First-principles data

HSE06 ΔSCF on r2SCAN+rVV10 geometries predicts that a surface O atom (bonded to Si, and to N of the adsorbate; 0.1 Å below the adsorbate-free surface's top heavy atom) beside reacted NH (turned into NH2 (with H from the slab, on O)) on α-cristobalite SiO2 (101) with silanol number αOH = 4.9 nm⁻² (single silanols) (adsorbed at a surface density of 0.61 × 10¹⁴ per cm²) (remark: its lab check passed, but had no case like this; other products may be lower) has an EB(O 1s) (adsorbate-free surface E_vac = 0, calibrated to one experimental line) of 538.80 eV and a ΔEB(O 1s) relative to the substrate line of 0.85 eV.

r2SCAN ΔSCF on r2SCAN+rVV10 geometries gives a surface O atom (bonded to 2 Hf; level with the adsorbate-free surface's top heavy atom) beside intact adsorbed pyridine on clean (001) face of HfO2 in the monoclinic phase (adsorbed at a surface density of 0.95 × 10¹⁴ per cm²) (remark: its lab check passed, but had no case like this; the surface is metastable, as it has a lower form; a bond of the surface opens) an EB(O 1s) (adsorbate-free surface E_vac = 0, calibrated to one experimental line) of 534.92 eV, a ΔEB(O 1s) relative to the substrate line of -1.13 eV, an initial-state contribution to the substrate-referenced oxygen 1s binding-energy shift of -1.15 eV and a final-state contribution to the O 1s core-level shift relative to the substrate peak of 0.02 eV.